{"formula": "hydroxylated (-111) surface of monoclinic HfO2 with 2.3 terminal and 2.3 bridging OH groups per nm²", "case": "S atom (bonded to O and Cl, and to O of the surface; accepting an H bond from O) of intact adsorbed SOCl2, adsorbed at a surface density of 0.76 × 10¹⁴ per cm²", "xc": "r2SCAN ΔSCF on r2SCAN+rVV10 geometries", "remark": "not checked against measurements; partly dissociated, with a bond stretched by over 18%; at best metastable, as a reacted form is lower", "initial-state effect on the sulfur 2p3/2 binding-energy shift with respect to S bound to O and 2 Cl in gas-phase SOCl2 [eV]": -0.78}